Calculated properties

When a freestanding (112)-oriented tetragonal HfO2 (P42/nmc) thin film with a thickness of 8 cation layers (indexing cell 3.6 Å × 3.6 Å × 5.2 Å, HF uptake of 1 per 36 Å² per side) is calculated with PBEsol on r2SCAN+rVV10 geometries (remark: not checked against measurements; it may have no barrier to the lower form; sensitive to the arrangement of H; only metastable), the vacuum-level difference ΔE_vac between the two sides (absolute value) is 0.00 eV.
When a slab model of the monoclinic ZrO2 (100) surface (P21/c, free-standing, 6 cation layers) (4 H2O adsorbed on each surface per 28 Å² cell) is calculated with HSE06 on r2SCAN+rVV10 geometries (remark: not checked against measurements; some molecules are loosely bound and turn easily; sensitive to the arrangement of H), the vacuum-level difference ΔE_vac between the two sides (absolute value) is 0.09 eV and the ΔIP vs. bare film (bulk VBM reference, mean of both surfaces) is 0.02 eV.